r²SCAN gives O6PtSc2Zr (space group Cmmm, No. 65) a shear modulus of elasticity of 79 GPa and an elastic modulus (E) of 211 GPa.
r2SCAN+rVV10 gives InPtRhSb (space group Pmma, No. 51) a bulk modulus K of 150 GPa.
r²SCAN predicts that Ag2HfO5Pt (space group P2_1/m, No. 11) has a net spin moment of 0.0 μB per atom.
r2SCAN+U+rVV10 predicts that NiO6SnZr (space group P2_12_12_1, No. 19) has a calculated VBM–CBM gap of 1.8 eV.